First-principles data

compound & space group & case & method & result \\
\hline
SrAgCu$_{2}$ & R3m & (11$\bar{2}$0) facet, 8.6 Å film & MS0 & work function Φ 3.42 eV \\
NaCaP & F-43m & - & DFT-PBEsol & ν$_{H}$ 0.241; v$_{L}$ (polycrystal) 5.931 km/s; polycrystalline transverse sound velocity 3.464 km/s; Debye characteristic temperature from elastic data 390.1 K \\